Simulation summary

With LAK + Boltzmann transport, we obtain for bcc Mo(110) with one adsorbed Mo atom per cell (slab cell with in-plane area A = 112 Å^2) (remark: the same calculation in r2SCAN missed its lab check) a diffuseness 1 - p of electron scattering (share of drift momentum lost, 0 if specular) of 0.432, an added resistivity times thickness per surface of a thick film (averaged over current directions) of 4.71 μΩ cm nm, an added resistivity times thickness per surface of a thick film (current along [001]) of 5.68 μΩ cm nm, an added resistivity times thickness per surface of a thick film (current along [1-10]) of 3.74 μΩ cm nm, a diffuse-scattering cross-section per defect of 38.1 Å² and a rise in resistivity times thickness over the clean surface's, scaled to one defect per nm² of 4.14 μΩ cm nm.
Calculations on fcc-Ir(100) + 1 Ru adatom/cell (slab cell with in-plane area A = 118 Å^2) with PBEsol + spin-orbit coupling + Boltzmann transport (remark: the same calculation in r2SCAN missed its lab check) yield a diffuseness 1 - p of electron scattering (share of drift momentum lost, 0 if specular) of 0.553, an added resistivity times thickness per surface of a thick film of 4.25 μΩ cm nm, a diffuse-scattering cross-section per defect of 33.6 Å² and a rise in resistivity times thickness over the clean surface's, scaled to one defect per nm² of 2.58 μΩ cm nm.
Calculations on Cl-covered fcc Cu(111), 4.5 Cl atoms nm⁻², random deposition followed by annealing (mean over 2 configurations, 89 Å² surface unit cell) with PBEsol + Boltzmann transport (remark: the same calculation in r2SCAN missed its lab check) yield a diffuseness 1 - p of electron scattering (share of drift momentum lost, 0 if specular) of 0.596 and an added resistivity times thickness per surface of a thick film of 6.89 μΩ cm nm.
Calculations on Al-terminated θ-CuAl2(100) with 15.6 O atoms per nm², deposited at random and annealed (mean (n = 2), as-cut d_12 = 1.09 Å from top layer to next (Al) layer, surface cell A = 115 Å²) with PBEsol + Boltzmann transport (remark: the same calculation in r2SCAN missed its lab check on pure metals; the bare face reconstructs in this cell) yield a diffuseness 1 - p of electron scattering (share of drift momentum lost, 0 if specular) of 0.716, an added resistivity times thickness per surface of a thick film (averaged over current directions) of 10.13 μΩ cm nm, an added resistivity times thickness per surface of a thick film (current along [001]) of 9.24 μΩ cm nm and an added resistivity times thickness per surface of a thick film (current along [010]) of 11.02 μΩ cm nm.
Calculations on bcc W(100) with an ordered adlayer of one H atom per primitive surface cell (primitive surface cell) with LAK + Boltzmann transport (remark: the same calculation in r2SCAN missed its lab check; the bare face reconstructs in a wider cell; the layer's order was imposed; the layer has no moiré or disorder to scatter from) yield a diffuseness 1 - p of electron scattering (share of drift momentum lost, 0 if specular) of 0.736 and an added resistivity times thickness per surface of a thick film of 16.87 μΩ cm nm.
With LAK + Boltzmann transport, we obtain for hexagonal close-packed ruthenium (0001) with 7.9 × 10¹⁸ titanium atoms per m², deposited randomly and annealed (mean over 2 configurations, 101 Å² surface unit cell) (remark: the same calculation in r2SCAN missed its lab check; the added atoms have clustered; the samples are probably one ordered structure) a diffuseness 1 - p of electron scattering (share of drift momentum lost, 0 if specular) of 0.745 and an added resistivity times thickness per surface of a thick film of 5.34 μΩ cm nm.
With r²SCAN + Boltzmann transport, we obtain for uncoated, contaminant-free fcc Rh(331) with an atomically flat surface (single primitive cell in the surface plane, no lateral supercell) (remark: this method missed its lab check) a diffuseness 1 - p of electron scattering (share of drift momentum lost, 0 if specular) of 0.880, an added resistivity times thickness per surface of a thick film (averaged over current directions) of 5.05 μΩ cm nm, an added resistivity times thickness per surface of a thick film (current along [1-10]) of 3.52 μΩ cm nm, an added resistivity times thickness per surface of a thick film (current along [11-6]) of 6.56 μΩ cm nm, a diffuseness 1 - p of electron scattering (share of drift momentum lost, 0 if specular) (before relaxation) of 0.845 and an added resistivity times thickness per surface of a thick film (if it were fully diffuse) of 5.73 μΩ cm nm.
With r²SCAN + Boltzmann transport, we obtain for Al-terminated CsCl-type NiAl(111) with one adsorbed F atom per cell (128 Å² surface cell) (remark: this method missed its lab check on pure metals) a diffuseness 1 - p of electron scattering (share of drift momentum lost, 0 if specular) of 0.739, an added resistivity times thickness per surface of a thick film of 11.67 μΩ cm nm, a diffuse-scattering cross-section per defect of -4.6 Å² and a rise in resistivity times thickness over the clean surface's, scaled to one defect per nm² of -0.73 μΩ cm nm.
Calculations on one titanium atom per cell adsorbed on Si-terminated fluorite CoSi2(111) (terminated with the top layer 0.77 Å above the next ((Co)) layer, surface cell area 147 Å²) with LAK + Boltzmann transport (remark: the same calculation in r2SCAN missed its lab check on pure metals) yield a diffuseness 1 - p of electron scattering (share of drift momentum lost, 0 if specular) of 0.561, an added resistivity times thickness per surface of a thick film of 10.69 μΩ cm nm, a diffuse-scattering cross-section per defect of 38.7 Å² and a rise in resistivity times thickness over the clean surface's, scaled to one defect per nm² of 7.37 μΩ cm nm.
Calculations on Si-terminated A15 Mo3Si(110) with a flat, clean surface (primitive surface cell) with PBEsol + Boltzmann transport (remark: the same calculation in r2SCAN missed its lab check on pure metals) yield a diffuseness 1 - p of electron scattering (share of drift momentum lost, 0 if specular) of 0.321, an added resistivity times thickness per surface of a thick film (averaged over current directions) of 5.56 μΩ cm nm, an added resistivity times thickness per surface of a thick film (current along [001]) of 2.65 μΩ cm nm, an added resistivity times thickness per surface of a thick film (current along [1-10]) of 8.38 μΩ cm nm, a diffuseness 1 - p of electron scattering (share of drift momentum lost, 0 if specular) (before relaxation) of 0.388 and an added resistivity times thickness per surface of a thick film (if it were fully diffuse) of 17.30 μΩ cm nm.